- tetragonal RbZn$_{4}$As$_{3}$ (rubidium zinc arsenide) (No. 123), +0.5% biaxial strain in the (001) plane: DFT-PBEsol (remark: doubtful: differences from other cells or methods may come from unequal k-meshes, smearings or other settings) frequency of the lowest Γ-point optical mode (negative values denote imaginary frequencies) 10.41 1/cm
- Rb3ReO4 (Imm2): MACE-MPA-0+D3(BJ) (machine-learned potential) frequency of the lowest Γ-point optical mode (negative values denote imaginary frequencies) -57.44 1/cm
- Zr3Bi2As (Cmcm): PET-OMAD-S (machine-learned potential) frequency of the lowest Γ-point optical mode (negative values denote imaginary frequencies) 38.14 1/cm
- ZrCr2B4 (Immm): MACE-MPA-0 (machine-learned potential) frequency of the lowest Γ-point optical mode (negative values denote imaginary frequencies) 196.4 1/cm
- orthorhombic LaSc$_{3}$As$_{4}$ (lanthanum scandium arsenide) (No. 65): PET-OMat-S (machine-learned potential) frequency of the lowest Γ-point optical mode (negative values denote imaginary frequencies) 84.71 1/cm
- tetragonal WMn$_{2}$Ge (tungsten manganese germanide) (No. 123): DFT-PBEsol frequency of the lowest Γ-point optical mode (negative values denote imaginary frequencies) 125.5 1/cm
- orthorhombic SrBa$_{4}$Se$_{4}$S (No. 71): PET-OMat-S (machine-learned potential) frequency of the lowest Γ-point optical mode (negative values denote imaginary frequencies) 42.25 1/cm
- NbS$_{2}$ (niobium disulfide), two-dimensional (2D) nanosheet, +2% uniaxial strain in its plane, at right angles to a shortest lattice vector, other dimensions held: DFT-PBEsol frequency of the lowest Γ-point optical mode (negative values denote imaginary frequencies) 224.2 1/cm
- tetragonal NbCu$_{2}$ intermetallic (No. 139): SG4 frequency of the lowest Γ-point optical mode (negative values denote imaginary frequencies) 158.8 1/cm
- tetragonal WMo$_{2}$Pt$_{2}$ intermetallic (No. 107): PET-OMat-S (machine-learned potential) frequency of the lowest Γ-point optical mode (negative values denote imaginary frequencies) 103.7 1/cm
- Mg2ZrMoN4 (P2/m): SevenNet-0 (machine-learned potential) frequency of the lowest Γ-point optical mode (negative values denote imaginary frequencies) 101.5 1/cm
- trigonal Ca$_{3}$Cu$_{2}$Hg$_{2}$P$_{4}$ (calcium copper mercury phosphide) (No. 164): PET-OMAD-S (machine-learned potential) frequency of the lowest Γ-point optical mode (negative values denote imaginary frequencies) 30.21 1/cm